HSE06 run on D88 pentatitanium trisilicide, Ru_Ti defect (15-fold site), on 1 of 20 sublattice sites finished: N(E) within ~0.4 eV of EF = 0.485 states/eV per atom
r2SCAN run on HfZnAl2 (P4/mmm, no. 123), Cu_Zn defect, on 1 of 8 sublattice sites finished: N(E) within ~0.4 eV of EF = 0.246 states/eV per atom
PBEsol run on Y2MnSi2 (C2/m, no. 12), V_Si^{0} defect (next to 3 Mn, 1 Si and 5 Y), 30-atom host supercell finished: N(E) within ~0.4 eV of EF = 0.761 states/eV per atom, total spin magnetic moment of the cell = 0.009 μB, maximum spin magnetic moment on a single atom = 2.929 μB
TM run on Ba3SrAg (Pm-3m), Pd substituting for Ag, 25% Pd finished: N(E) within ~0.4 eV of EF = 1.224 states/eV per atom
HSE06 run on MnAl12 (Im-3, no. 204), Pd_Al defect, on 1 of 24 sublattice sites finished: N(E) within ~0.4 eV of EF = 0.292 states/eV per atom
PBEsol run on UTl3 (Pm-3m, no. 221), Y_U defect, on 1 of 8 sublattice sites finished: N(E) within ~0.4 eV of EF = 1.552 states/eV per atom, spin polarization near the Fermi level = 5.84 %, total spin magnetic moment of the cell = 3.234 μB, maximum spin magnetic moment on a single atom = 2.583 μB
MS-PBEl run on ScZr2P (Cmcm, no. 63), Sb_P defect, on 1 of 6 sublattice sites finished: N(E) within ~0.4 eV of EF = 0.849 states/eV per atom
MS0 run on CaMgHg2Al2 (C2/m, no. 12) finished: N(E) within ~0.4 eV of EF = 0.354 states/eV per atom
HSE06 run on BaTiPt (P4/nmm, no. 129) finished: N(E) within ~0.4 eV of EF = 0.887 states/eV per atom
PBEsol run on Sc2V2Ge2N (I4/mmm, no. 139), neutral vanadium antisite on the Ge site, 35-atom host supercell finished: N(E) within ~0.4 eV of EF = 0.709 states/eV per atom, spin polarization near the Fermi level = -0.56 %, total spin magnetic moment of the cell = 0.473 μB, maximum spin magnetic moment on a single atom = 0.106 μB
v2-sregTM run on AuSb (Fm-3m, no. 225), Ar_i^{0} defect, 32-atom host supercell (remark: doubtful: the cells may differ in a second way, such as a distortion that only some of them made, so their differences needn't come from the stated change) finished: N(E) within ~0.4 eV of EF = 0.378 states/eV per atom
HSE06 run on PtGaSi (F-43m, no. 216) (remark: doubtful) finished: N(E) within ~0.4 eV of EF = 0.339 states/eV per atom